Crystal & Space group & Case & Theory & Remark & ΔE$_{sub}$ [eV] \\
\hline
Al$_{7}$P$_{3}$As$_{4}$ & P1 & substitutional germanium on the arsenic site (site 4 of 4), on 1 of 8 sublattice sites & GAM & doubtful & 1.75 \\